First-principles data

* a-B–Al–Si–O (22.7 at.% B, 8.1 at.% Al, 7.7 at.% Si and 61.5 at.% O): r2SCAN with HSE06's shift (remark: a learned potential made the glass) calculated E$_{Tauc}$ 7.37 eV, refractive index n at λ = 633 nm 1.480
* a-Hf–Sc–O (28.2 at.% Hf, 6.2 at.% Sc and 65.6 at.% O): r2SCAN with HSE06's shift (remark: a learned potential made the glass) calculated E$_{Tauc}$ 5.56 eV, refractive index n at λ = 633 nm 2.079